Calculated properties

formula & symmetry & method & remark & magnetic moment per atom [μB per atom] \\
\hline
tetragonal HfCdCaS4 & P4_122, #91 & r2SCAN & - & 0.00 \\
Y7GeVW7O32 & P1 & r2SCAN+U & the magnetic order is undecided & 0.17 \\
Rb4Y2CdHfO8 & Cmce & r2SCAN+rVV10 & - & 0.00 \\
LiTaMoO6 & P-421m & HSE06 & - & 0.00 \\
Ba5Nb16O25 & I4/mmm & r2SCAN & - & 0.00 \\
hexagonal Ru3Y5 & P6_3/mcm, #193 & PBEsol & - & 0.00 \\
rutile ZnF2 & P42/mnm & r2SCAN+rVV10 & - & 0.00 \\
rhombohedral TaScC & R-3m, #166 & r2SCAN & - & 0.00 \\
monoclinic MgY3ONSe3 & P2_1/m, #11 & r2SCAN+rVV10 & - & 0.00 \\
cubic In8Rh3Li5 & Pm-3m, #221 & r2SCAN & - & 0.00 \\
CsIn2AsSe2 & P-4m2 & r2SCAN+rVV10 & - & 0.00 \\
CsAlTe2 & I-42d & r2SCAN+rVV10 & - & 0.00 \\
tetragonal GaPd2O6 & P4_2/mnm, #136 & r2SCAN & - & 0.11 \\
Ti8MoC6Sb2 & Cm & PBEsol & - & 0.00 \\
Ni9SiTe2 & I4/mmm & r2SCAN & the magnetic order is undecided & 0.05 \\
monoclinic AlGa11O18 & Cm, #8 & r2SCAN+rVV10 & - & 0.00 \\
trigonal Na4BeC12H4(BH4) & P3m1, #156 & r2SCAN+rVV10 & - & 0.00 \\
KWO3F & P321 & r2SCAN & - & 0.00 \\
CsPd15BS2 & P1 & r2SCAN & - & 0.00 \\
MgZnHfO4 & P4122 & r2SCAN & - & 0.00 \\
AgSnF6 & P-1 & r2SCAN+rVV10 & - & 0.00 \\
tetragonal La2LiI3 & I4/mmm, #139 & r2SCAN+rVV10 & - & 0.00 \\
cubic RuTm & Pm-3m, #221 & r2SCAN & 4f moments left out & 0.00 \\
hexagonal Lu2C3N6 & P6/mmm, #191 & r2SCAN & - & 0.00 \\